With DFT (r2SCAN), we obtain for ScNi3 (space group R-3m) an incompressibility of 168 GPa. Calculations on Lu2MnSi4 (space group Amm2, orthorhombic) with DFT (r2SCAN) yield an incompressibility of 87 GPa. Calculations on Na3Ti14N18 (space group C2/m) with DFT (r2SCAN) yield an incompressibility of 224 GPa. With DFT (r2SCAN), we obtain for Li2HfN2 (space group P-3m1, trigonal) an incompressibility of 146 GPa.